Within DD-PBE0 on HSE06 geometries, N on O's site in α-Al2O3 (R-3c) (charge 0, spin 1/2, about C2 symmetry) is found to have a net spin on all the Al atoms of 0.03 electrons, a net spin on all the N atoms of 0.83 electrons and a net spin on all the O atoms of 0.14 electrons.